| Compound | Space group | System | Theory | Remark | Phonon frequency at 50% cumulative lattice thermal conductivity [THz] | Cutoff phonon mean free path for 50% accumulation of κ<sub>lat</sub> [nm] |
|---|---|---|---|---|---|---|
| aluminum antimonide (AlSb) | - | oxygen interstitial defect, 1e20 neutral defects per cm³ at 300 K, in the relaxation time approximation | r2SCAN + T-matrix and Boltzmann transport | this method missed its lab check; rough, as an atom is too loosely held to be harmonic | 1.5 | 160 |
| indium arsenide (InAs) | - | magnesium interstitial defect, defects of charge +2 at 1×10²⁰ cm⁻³, 300 K, single-mode relaxation time approximation, no scattering by free electrons or holes | HSE06 (partly with r2SCAN force constants) + T-matrix and Boltzmann transport | the same calculation in r2SCAN missed its lab check on dopants that give free carriers; the defect's scattering is probably a little low | 0.98 | 520 |
| gallium antimonide (GaSb) | - | hydrogen replacing antimony, q = 0, H displaced into an interstitial–vacancy-like geometry, n<sub>def</sub> = 1 × 10²⁰ cm⁻³, T = 300 K, BTE-RTA | r2SCAN + T-matrix and Boltzmann transport | this method missed its lab check; rough, as an atom is too loosely held to be harmonic | 0.79 | 180 |
| zinc-blende GaAs | F-43m | Ta on Ga's site, charge +1, 1 unpaired electron, no free-carrier scattering, 1e20 defects/cm³, 300 K, relaxation-time approximation | r2SCAN + T-matrix and Boltzmann transport | this method missed its lab check on dopants that give free carriers; the defect's scattering is probably a little low; leaves out scattering by the defect's spin or reorientation; the force constants are rough; sensitive to a small gap between the defect's levels | 1.8 | 84 |